First-principles data

Crystal, System, Theory, Remark, Work function [eV]
ordered SnSe0.75S0.25Te, "nanosheet, biaxially strained in plane by -1%", r²SCAN+D3(BJ), doubtful, 5.59
NbMoTe4, "nanosheet, biaxially strained in plane by -0.5%", GGA-PBEsol, -, 4.85
Zr3Se4Te2, nanosheet, DFT-LDA, doubtful, 5.53
As (arsenic), "nanosheet, biaxially strained in plane by -2%", DFT-LDA, -, 4.23
ZrSnSe4, "nanosheet, +4.8% in-plane uniaxial strain perpendicular to the shortest lattice vector, other dimensions fixed", DFT-LDA, -, 6.00
MoReSe4, nanosheet, GGA-PBE, -, 4.30
ordered NbMo0.5W0.5S4, "nanosheet, biaxially strained in plane by +0.5%", GGA-PBE, -, 5.84
FeCoO4, "nanosheet, biaxially strained in plane by +1%", PBE+U, doubtful, 7.00
Ta3Se4S2, "nanosheet, lattice fixed to that of Pt3Se4S2", GGA-PBE, -, 5.20
HgGeTe2, "sheet, +1.2% biaxial strain in its plane", GGA-PBEsol, doubtful, 5.00
RuBr3 (ruthenium(III) bromide), nanosheet, GGA-PBEsol, -, 5.47
ZrSnTe4, "nanosheet, biaxially strained in plane by -1%", GGA-PBE, -, 5.21